rhombohedral CdGe6Te7 in R3 / r²SCAN+rVV10 / ρ: 6.29 g/cm^3 / decomposition energy ΔEd (compound minus competing phases): 46 meV per atom / cohesive energy: 3.17 eV per atom
orthorhombic CoNi2Ga2Ge in Cmmm / r²SCAN / ρ: 7.80 g/cm^3 / decomposition energy ΔEd (compound minus competing phases): 49 meV per atom / cohesive energy: 4.17 eV per atom / density of states at the Fermi level: 0.40 per eV per atom
monoclinic Sb4Se3S3 in P2_1/m / r²SCAN+rVV10 / ρ: 5.16 g/cm^3 / decomposition energy ΔEd (compound minus competing phases): 1 meV per atom / cohesive energy: 3.15 eV per atom
tetragonal PdAu4Be5 in P4/mmm / r²SCAN / ρ: 12.51 g/cm^3 / decomposition energy ΔEd (compound minus competing phases): 34 meV per atom / cohesive energy: 3.87 eV per atom / density of states at the Fermi level: 0.26 per eV per atom
tetragonal Ti4Ru3 in I4/mmm / r²SCAN / ρ: 7.98 g/cm^3 / decomposition energy ΔEd (compound minus competing phases): 2 meV per atom / cohesive energy: 6.10 eV per atom / density of states at the Fermi level: 0.49 per eV per atom
monoclinic Tl3MoF6 in P2_1/c / r²SCAN+U / ρ: 7.06 g/cm^3 / decomposition energy ΔEd (compound minus competing phases): -5 meV per atom
monoclinic Mg2Zr2(TeO6)(BO3)2 in C2 / r²SCAN / ρ: 4.68 g/cm^3 / decomposition energy ΔEd (compound minus competing phases): 19 meV per atom / cohesive energy: 6.09 eV per atom
Sc6ZrN7 in C2/m / r²SCAN / ρ: 4.75 g/cm^3 / decomposition energy ΔEd (compound minus competing phases): -1 meV per atom / cohesive energy: 6.71 eV per atom / density of states at the Fermi level: 0.12 per eV per atom
triclinic BaNi7Co6O18 in P-1 / r²SCAN+U / ρ: 6.30 g/cm^3
orthorhombic Nb2Ge in Pmmn / r²SCAN / ρ: 8.34 g/cm^3 / decomposition energy ΔEd (compound minus competing phases): 78 meV per atom / cohesive energy: 6.01 eV per atom / density of states at the Fermi level: 0.52 per eV per atom
trigonal POF3 in P-3m1 / r²SCAN+rVV10 / ρ: 2.48 g/cm^3 / decomposition energy ΔEd (compound minus competing phases): -19 meV per atom / cohesive energy: 4.48 eV per atom; vs measured: POF3 (phase not stated): density 1.7 g/cm³ (at the melting point)
monoclinic KBaMn3GaAs4 in P2 / r²SCAN / ρ: 5.00 g/cm^3 / cohesive energy: 3.46 eV per atom
monoclinic TiV2O7 in C2/c / r²SCAN+U / ρ: 2.40 g/cm^3 / decomposition energy ΔEd (compound minus competing phases): 22 meV per atom
hexagonal BiHf4S3 in P-6m2 / r²SCAN / ρ: 11.24 g/cm^3 / cohesive energy: 5.79 eV per atom / density of states at the Fermi level: 0.245 per eV per atom
tetragonal Sn2GeSi in I-42d / r²SCAN / ρ: 5.02 g/cm^3 / decomposition energy ΔEd (compound minus competing phases): 91 meV per atom / cohesive energy: 3.68 eV per atom
TaVO4 in Pmm2 / r²SCAN+U / ρ: 7.36 g/cm^3 / decomposition energy ΔEd (compound minus competing phases): 18 meV per atom
tetragonal Ba3TiO5 in P4/ncc / r²SCAN+U / ρ: 5.55 g/cm^3 / decomposition energy ΔEd (compound minus competing phases): -11 meV per atom
Sc4Zr2Si6O19N2 in C2/m / r²SCAN / ρ: 3.70 g/cm^3 / cohesive energy: 6.81 eV per atom
PaU3MoRe in P3m1 / r²SCAN+rVV10 / ρ: 18.61 g/cm^3 / decomposition energy ΔEd (compound minus competing phases): 72 meV per atom / cohesive energy: 6.46 eV per atom / density of states at the Fermi level: 0.61 per eV per atom
tetragonal Li6GeSbSeS in I4mm / vdW-DF3-opt2 / ρ: 3.28 g/cm^3 / decomposition energy ΔEd (compound minus competing phases): 110 meV per atom / density of states at the Fermi level: 0.16 per eV per atom
orthorhombic NaCuO2 in Pnnm / r²SCAN / ρ: 4.39 g/cm^3 / decomposition energy ΔEd (compound minus competing phases): 28 meV per atom / cohesive energy: 3.79 eV per atom
trirutile Cr2MoO6 / r²SCAN+U / ρ: 5.29 g/cm^3 / decomposition energy ΔEd (compound minus competing phases): 12 meV per atom
Y3Zr9Pt9Au3Sb16 in P1 / r²SCAN / ρ: 10.24 g/cm^3 / decomposition energy ΔEd (compound minus competing phases): 74 meV per atom / cohesive energy: 5.03 eV per atom
tetragonal PtHg2 in P4/mmm / PBEsol / ρ: 15.15 g/cm^3 / density of states at the Fermi level: 0.31 per eV per atom; vs measured: density 15.6 g/cm³ (PtHg2 type, tetragonal, calculated from lattice parameters)